Simulation summary

amorphous SiO2 with 4.1 OH per nm², band of the Si-O stretch of O bonded to two Si (mixed with the O-Si stretch of SiH3 bonded to O; umbrella of SiH3 bonded to O; one mode per cell) at the reacting site before the step O-H* + O-SiH3* → (O)2SiH2* + H2 (earlier: SiH3(NiPr2) binds at O-H and loses NiPr2 as HNiPr2), 1.5 nm² cell / rev-vdW-DF2 (remark: one small patch, and a learned potential made the glass) / average interatomic distance in the bonds that stretch 1.642 Å